Simulation summary

1. substitutional phosphorus on the sulfur sublattice of a suspended 2H-MoS2 monolayer at 2% compressive biaxial strain: HSE (remark: such sites, shapes and spins missed their lab check) distance from P to the nearest Mo atom, charge state q = +1 2.45 Å, Bader (QTAIM) charge of the P atom, q = +1 -0.32 e, M_tot (spin only, q = 0) 1 Bohr magnetons, distance from P to the nearest Mo atom, charge state q = 0 2.41 Å, Bader (QTAIM) charge of the P atom, q = 0 -0.37 e, M_tot (spin only, q = -1) 0.0 Bohr magnetons